At the r2SCAN+rVV10 level, cation-deficient wurtzite Al<sub>0.75</sub>Sc<sub>0.25</sub>N with 4.17% of cation sites vacant to compensate Zr on 12.5% of cation sites (stress-free, one quasi-random Al28Sc12Zr6N48 cell) shows an average Born dynamical charge of N transverse to the c axis of -2.83 e and an average Born effective charge of N, ∥ c of -3.06 e.